{"compound": "a-InZnO (In:Zn = 1:3)", "system": "O atom (bonded to 1 In and 4 Zn; 3.35 Å from the defect) at two interstitial H from a split H2 (charge 0; as one H on metal and a hydroxyl; the metals nearest to either H are Zn at 1.6 Å, Zn at 2.3 Å, Zn at 2.4 Å, Zn at 2.4 Å and Zn at 2.6 Å)", "method": "DFT-r2SCAN", "remark": "such values missed their lab check; a learned potential made the glass", "¹⁷O quadrupolar coupling constant C_Q [MHz]": -0.74, "electric-field-gradient (EFG) asymmetry η": 0.47}